Simulation summary

According to RPBE-D3//r2SCAN+rVV10, Zr(NMe2)4 adsorbed on amorphous SiO2 with 4.1 OH per nm² (coverage 0.69 per nm², reacted: ZrC8H26N4 (with H2 from the surface, on O)) (remark: the same calculation in r2SCAN+rVV10 missed its lab check; one small patch, and a learned potential made the glass; the surface is metastable, as it has a lower form; other products may be lower) has a reactive adsorption energy E_ads vs. gas-phase adsorbate (more negative = stronger binding) of -3.34 eV.